{"compound": "the reaction BHCl2* → BCl2* + H* on Ni(111)", "method": "harmonic transition-state theory on optB88-vdW//rev-vdW-DF2", "remark": "the same calculation in rev-vdW-DF2 missed its lab check on barriers", "log₁₀ of the forward rate constant k_f (s⁻¹) at 200 °C": 12.0, "log₁₀ of the forward rate constant k_f (s⁻¹) at 300 °C": 12.4, "log₁₀ of the forward rate constant k_f (s⁻¹) at 400 °C": 12.6, "common logarithm of the rate constant of the back reaction in s⁻¹ per site, at 300 °C and unit coverages": 10.0, "log10 of the reactive sticking coefficient at 300 °C": 0.0}
{"compound": "aqueous-phase scission of the silicon–oxygen bond in SiF3-OSi(OH)F2 (a molecular model for SiO2) by H3PO4", "system": "3 additional explicit water molecules, 1 M etchant, associative mechanism", "method": "B3LYP-D4/C-PCM", "remark": "this method missed its lab check", "Gibbs free energy increase at 25 °C between the two points that define the ωB97M-V barrier [kJ mol⁻¹]": 53.8}
{"compound": "decomposition of adsorbed Rh(acac)3 to adsorbed Rh(acac)2 and adsorbed acetylacetonate on the rhodium (111) surface precovered with 10.2 silicon atoms per square nanometer", "system": "1.57 nm² cell, acac: acetylacetonate", "method": "harmonic transition-state theory on RPBE//rev-vdW-DF2", "remark": "the saddle is mainly another motion than the bond's breaking; may be too fast, as any rise to the separated fragments isn't counted; the reactant is unbound in this method, so this means little", "log₁₀ of the forward rate constant k_f (s⁻¹) at 200 °C": 11.0, "log₁₀ of the forward rate constant k_f (s⁻¹) at 300 °C": 11.4, "log₁₀ of the forward rate constant k_f (s⁻¹) at 400 °C": 11.7}
{"compound": "AlAs", "space_group": "F-43m", "system": "slip by 1/6[11-2] on (111), in the glide set, under 3% tensile strain along the plane's normal, counting the work against that constant stress", "method": "DFT-r2SCAN", "slip vector magnitude [Å]": 2.318}
{"compound": "gallium–xenon neutral-atom pair in isolation", "system": "lab energies for Ga on stationary Xe, classical scattering off the repulsive wall of the lowest electronic state found", "method": "scalar-relativistic r2SCAN", "remark": "not checked against measurements", "cross-section for nuclear stopping at an energy of 153 eV [eV Å²]": 338, "cross-section for nuclear stopping at an energy of 459 eV [eV Å²]": 624, "cross-section for nuclear stopping at an energy of 1531 eV [eV Å²]": 1160, "cross-section for nuclear stopping at an energy of 4593 eV [eV Å²]": 1820}
{"compound": "a-SiO2 with CH3 bonded to surface Si at 4.1 groups/nm²", "system": "C atom (in a molecule with no bond to the surface; bonded to 2 H and 2 C; one of 2 alike) of intact adsorbed BuPO3H2, at a coverage of 0.69/nm²", "method": "HSE06 ΔSCF on r2SCAN+rVV10 geometries", "remark": "not checked against measurements; one small patch, and a learned potential made the glass", "core-level C 1s binding-energy shift (relative to C bonded to 2 H and 2 C in gaseous BuPO3H2, 1.52 and 1.52 Å from its heavy neighbours) [eV]": -0.89}
{"compound": "a-InGaZnO4", "system": "Ga atom (bonded to 4 O; 3.71 Å from the defect) at an O vacancy holding two H (charge +2; as one H on metal and a hydroxyl; the missing O was bonded to 2 Ga and 1 Zn; nearest metals Ga at 1.8 Å, Ga at 1.9 Å, Zn at 2.5 Å, Zn at 3.9 Å and Ga at 3.9 Å)", "method": "DFT-r2SCAN", "remark": "not checked against measurements; a learned potential made the glass; without the cell's charged background, about 0.2 eV higher per unit of positive charge; with the core hole its sign may differ", "Ga 1s binding energy shift in the initial-state approximation, relative to the Ga mean in the pristine film [eV]": -0.07, "change in the atom's initial-state Ga 1s binding energy on introducing the defect [eV]": -0.27}
{"compound": "amorphous oxide with a metal composition of In:Ga:Zn = 5:1:3", "system": "O atom (bonded to 2 In and 1 Ga; 3.18 Å from the defect) at an O vacancy (charge +2; the missing O was bonded to 1 In, 1 Ga and 2 Zn; nearest metals Zn at 2.0 Å, Zn at 2.3 Å, In at 2.6 Å, Ga at 2.9 Å and Ga at 3.2 Å)", "method": "DFT-r2SCAN", "remark": "not checked against measurements; a learned potential made the glass; includes a lasting rearrangement of the glass; without the cell's charged background, about 0.2 eV higher per unit of positive charge; with the core hole its sign may differ", "O 1s binding energy shift in the initial-state approximation, relative to the O mean in the pristine film [eV]": -0.54, "change in the atom's initial-state O 1s binding energy on introducing the defect [eV]": -0.30}
{"compound": "CO(ads) on the mixed Si–Ti termination of C54-TiSi2(131) (unit cell edges a < b < c)", "method": "RPBE//rev-vdW-DF2", "remark": "the same calculation in rev-vdW-DF2 missed its lab check on binding energies", "ΔG_ads (harmonic approximation, 200 °C, 10 Pa) [eV]": -0.01, "ΔG_ads (harmonic approximation, 300 °C, 10 Pa) [eV]": 0.23, "ΔG_ads (harmonic approximation, 400 °C, 10 Pa) [eV]": 0.48}
{"compound": "a-In-Zn-O (cation ratio In:Zn = 2:1)", "system": "In atom (bonded to 5 O; 2.68 Å from the defect) at an O vacancy holding two H (charge +2; as one H on metal and a hydroxyl; the missing O was bonded to 4 In; nearest metals In at 2.1 Å, In at 2.2 Å, In at 2.7 Å, In at 3.1 Å and In at 3.5 Å)", "method": "LAK on r2SCAN geometries", "remark": "such values missed their lab check, which had only other elements; a learned potential made the glass", "¹¹⁵In NQCC (C_Q) [MHz]": 248}
{"compound": "amorphous SiO_x (x = 1.5) in a supercell of composition Si44O66", "system": "reaction Si-O + HF → Si-F + H-O of one molecule with one Si-O bond, one typical 1.63 Å bond, attacked Si coordination: 3 O + 1 Si, leaving O coordination: 2 Si, angle at leaving O: 146°", "method": "transition-state theory on r2SCAN+rVV10", "remark": "not checked against measurements; the glass is a bond-switching model; may be several orders of magnitude too high; no tunnelling or back reaction", "log10 of the rate constant in s⁻¹ from the pre-reaction complex at 25 °C": -12.8, "log₁₀ of the pseudo-first-order rate constant per bond in s⁻¹, in equilibrium with gas at 1 bar and 25 °C": -13.1}
{"compound": "gas-phase reaction SiH(NMe2)3 → Si(NMe2)2 + HNMe2", "method": "transition-state theory on PBE0-D3(BJ)", "remark": "not checked against measurements", "log10(k∞/s⁻¹) at 200 °C": -17.9, "log10(k∞/s⁻¹) at 300 °C": -12.4, "log10(k∞/s⁻¹) at 400 °C": -8.5}
{"compound": "monoclinic (P21/c) ZrO2 with Y on 12.5% of the cation sites, Ti on 6.25% of the cation sites and compensating vacancies on 3.12% of the O sites", "system": "stress-free, one quasi-random Zr26Y4Ti2O62 cell", "method": "DFT-HSE06", "remark": "not checked against measurements", "ε_∞ (mean)": 4.39}
{"compound": "amorphous HfF4", "system": "reaction Hf* + 4 F* + Si(CH3)3(OCH3)(g) → Hf vacancy + HfF3(OCH3)(g) + SiF(CH3)3(g) at a top Hf atom (originally bonded to 6 F), 1.39 nm² cell", "method": "RPBE//r2SCAN+rVV10", "remark": "r2SCAN+rVV10 missed its lab check on which materials etch; one site of one small amorphous model", "overall energy of reaction per atom etched [eV]": 0.51}
{"compound": "Si(100)-(2×1) slab with one NH2 at the same end of every dimer in a row and one H at the opposite end", "system": "Cl atom (bonded to Si; Cl-Si 2.08 Å) of intact adsorbed SiH2Cl2, at a coverage of 0.85/nm²", "method": "r2SCAN ΔSCF on r2SCAN+rVV10 geometries", "remark": "its lab check passed, but had no case like this; at best metastable, as a reacted form is lower", "E_B(Cl 2p3/2) (adsorbate-free surface E_vac = 0, calibrated to one experimental line) [eV]": 203.80}
{"compound": "a-In-Ga-O (cation ratio In:Ga = 1:1)", "system": "O atom (bonded to 2 In and 2 Ga; 3.84 Å from the defect) at interstitial H (charge -1; as a hydroxyl; nearest metals Ga at 2.4 Å, Ga at 2.5 Å, Ga at 2.5 Å, Ga at 2.8 Å and In at 2.9 Å)", "method": "HSE06 on r2SCAN geometries", "remark": "such values missed their lab check; a learned potential made the glass; it may ionize in a larger cell; metals trap two of the electrons, and in HSE06 such forms are almost never as stable as charge +1; includes a lasting rearrangement of the glass; the sign means little, as η is near 1", "C_Q (e²qQ/h) of ¹⁷O [MHz]": 3.14}